DFT results

| Compound | Symmetry | Functional | Remark | Result |
|---|---|---|---|---|
| V(C4O4)F·2H2O | P21/c | r²SCAN+U+rVV10 | - | C46 8.4 GPa |
| BFeMn | Pnma | r2SCAN | - | C44 179 GPa; C55 122 GPa; C66 202 GPa |
| La3Au7Ge4 | C2/m | r2SCAN | - | C44 34.4 GPa; C55 27.4 GPa; C66 27.1 GPa; C15 -4.9 GPa; C25 -9.4 GPa; C35 8.3 GPa |
| Ag4Bi3InS8 | R-3m | r2SCAN | - | C11 107 GPa; C12 51.2 GPa; C13 51.7 GPa; C33 87.9 GPa; C44 6.1 GPa; C14 1.5 GPa |
| Cu11V6O26 | P-1 | r2SCAN | - | C45 6.2 GPa; C46 -8.4 GPa; C56 -1.1 GPa |
| F11SrTi2 | P-1 | r2SCAN | - | C45 1.3 GPa; C46 1.0 GPa; C56 -1.0 GPa |
| Ca5In6Sc | Immm | r2SCAN | - | C11 86.5 GPa; C12 32.1 GPa; C13 4.7 GPa; C22 62.1 GPa; C23 35.4 GPa; C33 85.7 GPa |
| Hf3Mo | Immm | r2SCAN | - | C11 221 GPa; C12 91.4 GPa; C13 83.4 GPa; C22 205 GPa; C23 82.9 GPa; C33 201 GPa |
| Pt2Si2Yb | I4/mmm | r2SCAN | elastically unstable | C11 188 GPa; C12 66.6 GPa; C13 128 GPa; C33 244 GPa; C44 65.8 GPa; C66 -28.1 GPa |
| CrSe6Ti2 | C2/m | r²SCAN+rVV10 | - | C44 24.2 GPa; C55 23.0 GPa; C66 18.6 GPa; C15 12.8 GPa; C25 1.0 GPa; C35 21.3 GPa |
| F5SVZn | P-1 | r²SCAN+U | - | C11 52.4 GPa; C12 16.5 GPa; C13 2.9 GPa; C22 61.9 GPa; C23 8.9 GPa; C33 22.8 GPa |
| C5H6N2O5 | P-1 | r²SCAN+rVV10 | - | C44 17.6 GPa; C55 20.2 GPa; C66 19.2 GPa; C14 -8.6 GPa; C15 -2.0 GPa; C16 -14.3 GPa |
| Mn2RhSe4 | C2/m | r2SCAN | - | C11 129 GPa; C12 61.9 GPa; C13 48.1 GPa; C22 120 GPa; C23 43.0 GPa; C33 124 GPa |
| Bi8La10O27 | P1 | r2SCAN | - | C24 -7.9 GPa; C25 0.1 GPa; C26 0.2 GPa; C34 -4.2 GPa; C35 0.4 GPa; C36 0.2 GPa |
| Ca3Ni7Si2 | R-3m | r2SCAN | - | C11 166 GPa; C12 65.5 GPa; C13 77.0 GPa; C33 210 GPa; C44 53.4 GPa; C14 13.1 GPa |
| CsBi5S8 | C2/m | r²SCAN+rVV10 | - | C46 7.6 GPa |
| S3SiSn | P21/c | r²SCAN+rVV10 | - | C11 25.0 GPa; C12 11.3 GPa; C13 11.7 GPa; C22 22.4 GPa; C23 17.4 GPa; C33 83.6 GPa |
| C5H4NBr3 | C2/m | r²SCAN+rVV10 | - | C46 0.5 GPa |
| BaCuInSn2 | Imm2 | r2SCAN | - | C11 79.1 GPa; C12 35.7 GPa; C13 39.4 GPa; C22 80.3 GPa; C23 38.5 GPa; C33 78.6 GPa |
| C24H38Si2 | P-1 | r²SCAN+rVV10 | - | C45 1.2 GPa; C46 1.8 GPa; C56 1.2 GPa |
| TiNb2Mo6 | P-1 | r2SCAN | - | C44 95.9 GPa; C55 105 GPa; C66 103 GPa; C14 1.1 GPa; C15 0.7 GPa; C16 0.1 GPa |
| weberite F7InMgNa2 | - | r2SCAN | - | C11 109 GPa; C12 33.7 GPa; C13 32.3 GPa; C22 115 GPa; C23 35.0 GPa; C33 91.2 GPa |
| AgAlSn | P21/m | r2SCAN | - | C11 114 GPa; C12 46.3 GPa; C13 36.9 GPa; C22 106 GPa; C23 61.9 GPa; C33 97.5 GPa |
| Ir4RhSc5 | P4/mmm | r2SCAN | - | C11 266 GPa; C12 124 GPa; C13 133 GPa; C33 257 GPa; C44 82.0 GPa; C66 83.2 GPa |
| Zr4N5 | I4/m | r2SCAN | - | C11 365 GPa; C12 65.6 GPa; C13 163 GPa; C33 421 GPa; C44 129 GPa; C66 146 GPa |
| β-As2BaZn2 | - | r2SCAN | - | C11 126 GPa; C12 15.8 GPa; C13 28.5 GPa; C33 95.3 GPa; C44 18.7 GPa; C66 21.7 GPa |
| Ca2Ru2Ga | Immm | r2SCAN | - | C44 30.3 GPa; C55 30.3 GPa; C66 48.7 GPa |
| CoLa2Si3 | Fmmm | r2SCAN | - | C44 54.3 GPa; C55 65.3 GPa; C66 58.7 GPa |
| Al3AuIrNiZr3 | P-6 | r2SCAN | - | C11 248 GPa; C12 88.1 GPa; C13 127 GPa; C33 210 GPa; C44 102 GPa |
| GaMg2Sr2 | C2/c | r2SCAN | - | C44 20.8 GPa; C55 23.3 GPa; C66 14.1 GPa; C15 -7.1 GPa; C25 4.2 GPa; C35 -1.8 GPa |
| Cs2NaUCl6 | Fm-3m | r²SCAN+U | - | C11 41.6 GPa; C12 9.5 GPa; C44 8.4 GPa |
| CaPd2Zn9 | I41/amd | r2SCAN | - | C11 118 GPa; C12 102 GPa; C13 60.4 GPa; C33 175 GPa; C44 23.1 GPa; C66 15.4 GPa |